Calculated properties

At the r2SCAN+rVV10 level, a tetragonal ZnBeTe2(100) slab in P-4m2, No. 115 shows a surface energy of 0.50 J m⁻².

According to Boltzmann equation in r2SCAN, Cs3Bi2V3O12 in Cc (temperature: 300) has a mean phonon thermal conductivity at 300 K calculated with the r2SCAN functional of 0.66 W/mK, a lattice contribution to the thermal conductivity along the least conducting axis at 300 K, calculated by solving the BTE with the r²SCAN functional of 0.54 W/mK, a ratio of maximum to minimum directional lattice thermal conductivity at 300 K from the Boltzmann transport equation with the r2SCAN functional of 1.53, an average relative linewidth ⟨Γ/ω⟩ at 300 K from the r2SCAN phonon Boltzmann equation of 5.01 % and a coherence fraction κ_C/(κ_P + κ_C) at 300 K from r2SCAN BTE calculations of 50.53 %.

According to DFT (r2SCAN), monoclinic iridium diphosphide in P21/c, No. 14 has a total magnetic moment per atom of 0.00 μB per atom.

At the hybrid DFT (HSE06) level, SrCaZnP2 in Cmc21 shows a calculated electronic band gap of 1.23 eV.

At the r2SCAN+rVV10 level, hexagonal Sc2OS in P63/mmc, No. 194 shows a theoretical density of 4.08 g/cm^3, a ΔE vs. competing phases of 128 meV per atom, an atomization energy per atom of 6.18 eV/atom and a N(E_F) of 0.13 per eV per atom.

At the r2SCAN+rVV10 level, orthorhombic Ba2BiSb2 in Immm, No. 71 shows a total magnetic moment per atom of 0.00 μB per atom.

According to r2SCAN+rVV10, a monoclinic Tl5SrTiTaSe8(120) slab in P2, No. 3 has a surface energy of 0.36 J m⁻².

At the DFT (r2SCAN) level, rhombohedral Ti2Mo2C3 in R-3m, No. 166 shows a G of 141 GPa and a Young's modulus E of 361 GPa.

At the DFT (r2SCAN) level, trigonal CaCdS2 in P3m1, No. 156 shows a formation energy per atom of -1.53 eV/atom.

According to Boltzmann equation in PET-MAD, on a structure that the potential relaxed and DFT didn't, Cu3Cd2SbO6 in P63/mcm (temperature: 300, grain: 50) has an orientationally averaged lattice thermal conductivity κ_lat with grain-boundary scattering (d = 50 nm, T = 300 K, ML potential, BTE) of 3.18 W/mK.

According to Meep, on r2SCAN with the gap of HSE06, trigonal Al4Si4C7 in P-3m1, No. 164 has an efficiency η of a metalens zone (λ = 532 nm) of 68 %.

According to DFT (r2SCAN), beta-magnesium silver antimonide has a total magnetic moment per atom of 0.00 μB per atom.

At the DFT (r2SCAN) level, tetragonal Cu2ZnTiTe4 in P-42m, No. 111 (temperature: 300) shows a lattice thermal conductivity along the c axis at 300 K (BTE, r2SCAN) of 5.02 W/mK.

At the DFT (r2SCAN) level, monoclinic YB2C4 in Pm, No. 6 shows a formation energy per atom of -0.29 eV/atom.

At the DFT-PBEsol level, LiSc2Zn4Al in P4/mmm shows a formation energy per atom of -0.33 eV/atom.

According to DFT (r2SCAN), orthorhombic RaAg in Cmcm, No. 63 has a total magnetic moment per atom of 0.00 μB per atom.

According to DFT (r2SCAN), orthorhombic Ti4SiN2 in Cmcm, No. 63 has an intrinsic London penetration depth from r²SCAN, with any correction for spin-orbit coupling of 77 nm, a r2SCAN superconducting coherence length in the clean limit, including any spin-orbit correction of 471 nm, a product λ⟨ω²⟩ of EPC constant and mean square phonon frequency in r2SCAN, with any SOC correction of 601 meV² and an ω_log (r2SCAN, with any SOC correction) of 31.2 meV.

According to hybrid DFT (HSE06), Cs4ZnSnSb2Te2 in Pccm has a calculated minimum direct band gap of 1.44 eV, a calculated band gap including spin-orbit coupling of 1.37 eV, a theoretical density of 4.39 g/cm^3 and a ΔE vs. competing phases of 4 meV per atom.

At the DFT-PBEsol level, tetragonal AgCu4CdSn2Te4Se4 in P-42m, No. 111 shows a total magnetic moment per atom of 0.00 μB per atom.

At the DFT (r2SCAN) level, trigonal discandium carbide in P-3m1, No. 164 shows a mean atomic volume of 18.0 Å³/atom.

According to DD-r2SCANH, monoclinic LiHoMgWN4 in Pc, No. 7 (remark: 4f levels left out) has a calculated electronic band gap of 4.38 eV.

At the DFT (r2SCAN) level, a trigonal CaLuCuZn3As4(0001) slab in P3m1, No. 156 shows a surface energy of 0.51 J m⁻².

At the DFT (r2SCAN) level, trigonal BaAs2O6 in P-31m, No. 162 shows a high-frequency dielectric constant ε_∞ (r2SCAN) of 3.29.

According to DFT (r2SCAN), tetragonal Mg2ZnGa in I4/mcm, No. 140 has a mean atomic volume of 18.3 Å³/atom.

According to hybrid DFT (HSE06), hexagonal LuHfTaO3 in P-6, No. 174 has a calculated electronic band gap of 0.40 eV.

At the DFT (r2SCAN) level, a monoclinic ThSn2O6(10-1) slab in C2/m, No. 12 shows a VBM depth below vacuum of 6.98 eV.

According to DFT (r2SCAN), trigonal Ag2Be6ScAlO10 in P-3m1, No. 164 has a G of 72 GPa and a Young's modulus E of 192 GPa.

At the r2SCAN+U level, Na4Cu2O3 in Cmcm shows a formation energy per atom of -1.23 eV/atom.

At the DFT (r2SCAN) level, trigonal Ta3BC2 in P-3m1, No. 164 shows a total magnetic moment per atom of 0.00 μB per atom.

At the r2SCANh level, monoclinic LaCdGaTiO6 in Pc, No. 7 shows a calculated electronic band gap of 4.51 eV.

At the DFT (r2SCAN) level, Sr2VMoO6 in Fm-3m shows a total magnetic moment per atom of 0.00 μB per atom.

At the r2SCAN with independent particles and HSE06's gap, at long wavelengths level, monoclinic GaAl5Te9 in Cm, No. 8 (gap: HSE06, wavelength: 589, thickness: 500) shows a static refractive index in the independent-particle approximation of 2.69 and a long-wavelength birefringence in the independent-particle approximation of 0.076.